| formula | case | method | remark | result |
|---|---|---|---|---|
| reaction Ir(Me-amd)(CO)2* → Ir(Me-amd)(CO)* + CO* on Ir(111) precovered with 7.4 O per nm² | 1.61 nm² cell, Me-amd: N,N'-dimethylacetamidinate | harmonic transition-state theory on RPBE//rev-vdW-DF2 | the barrier may be too high, as the path starts above the reactants' lowest state; may be too fast, as any rise to the separated fragments isn't counted | log₁₀ of the reaction probability per gas-surface collision at 300 °C, without blocking by the layer -22.0 |
| reaction Ti(CH3)Cl3* → Ti(CH3)Cl2* + Cl* on Al-terminated γ-TiAl(110) precovered with 8.8 Cl per nm² | 1.37 nm² cell | harmonic transition-state theory on optB88-vdW//rev-vdW-DF2 | the same calculation in rev-vdW-DF2 missed its lab check on clean surfaces' barriers; the surface itself rearranges; counts from the reactant's rearranged layer; the top may be too high, as its layer is in a higher form than the reactant's; the search may have missed a lower arrangement of the layer; may include a further rebuilding of the surface; the layer is metastable; only an estimate, as no saddle converged; may be too fast, as any rise to the separated fragments isn't counted | log₁₀ of the reaction probability per gas-surface collision at 300 °C, without blocking by the layer -28.2 |
| bond-breaking step CH3CH(CH3)OH* → CH3CH(CH3)O* + H* on chlorine-precovered rhodium (111), 6.0 Cl nm⁻² | 1.01 nm² cell | harmonic transition-state theory on RPBE//rev-vdW-DF2 | any barrier to entering the layer is left out; may be too fast, as any rise to the separated fragments isn't counted | log₁₀ of the reaction probability per gas-surface collision at 300 °C, without blocking by the layer -16.0 |
| the reaction HCHO* → HCO* + H* on Mo(110) precovered with 1.8 CH2CHCHCH2 per nm² | 1.12 nm² cell | harmonic transition-state theory on optB88-vdW//rev-vdW-DF2 | the same calculation in rev-vdW-DF2 missed its lab check on clean surfaces' barriers; the layer has a lower arrangement that the search missed; any barrier to entering the layer is left out | log₁₀ of the reaction probability per gas-surface collision at 300 °C, without blocking by the layer 0.0 |
| iodine transfer to the surface (AlI3* → AlI2* + I*) on Al-terminated Al3Ti(110) with an initial Al adatom density of 17.1 nm⁻² | 1.4 nm² cell | harmonic transition-state theory on rev-vdW-DF2 | this method missed its lab check on clean surfaces' barriers; may be too fast, as any rise to the separated fragments isn't counted | log10 of the reactive sticking coefficient at 300 °C 0.0 |
| reaction Si3H8* → SiH3SiH2* + SiH3* on Ru/Si-terminated CsCl-type RuSi(110) precovered with 7.2 Cl per nm² | 0.97 nm² cell | harmonic transition-state theory on r²SCAN+rVV10//rev-vdW-DF2 | the same calculation in rev-vdW-DF2 missed its lab check on clean surfaces' barriers; the surface itself rearranges; the layer rearranges into a higher form than its reference, and a lower one may exist; any barrier to entering the layer is left out; only an estimate, as no saddle converged | log₁₀ of the reaction probability per gas-surface collision at 300 °C, without blocking by the layer 0.0 |
| CH3CH2OH* dissociating to CH3CH2O* + H* on Ru(0001) at 1.9 chd/nm² | 1.59 nm² cell, chd: 1,3-cyclohexadiene | harmonic transition-state theory on optB88-vdW//rev-vdW-DF2 | the same calculation in rev-vdW-DF2 missed its lab check on clean surfaces' barriers; any barrier to entering the layer is left out | log₁₀ of the reaction probability per gas-surface collision at 300 °C, without blocking by the layer -0.6 |
| the reaction Ru(dmbd)(CO)3* → Ru(CO)3* + dmbd* on Al-terminated RuAl(100) precovered with 22.3 Ru per nm² | 1.61 nm² cell, dmbd: 2,3-dimethylbutadiene | harmonic transition-state theory on RPBE//rev-vdW-DF2 | the surface itself rearranges; may include the slab's own magnetism; the layer rearranges into a higher form than its reference, and a lower one may exist; the search may have missed a lower arrangement of the layer; no saddle was found on the path; may be too fast, as any rise to the separated fragments isn't counted | log10 of the reactive sticking coefficient at 300 °C 0.0 |